With ωB97X-D3(BJ), we obtain for the gas-phase ligand exchange GaHF2 + AlH3 → GaH2F + AlH2F a distance between the newly bonded Ga and H atoms in the first product of 1.55 angstrom, a BO_Mayer(Ga–H) of the new bond in product 1 of 0.96, a Hirshfeld charge q(Ga) in the first product of 0.54 e, an Al–F internuclear separation for the new bond in the second-listed product of 1.66 angstrom, a Mayer bond order between the newly bonded Al and F atoms in the second product of 1.08 and a Hirshfeld partial charge q(Al) in the second product of 0.61 e.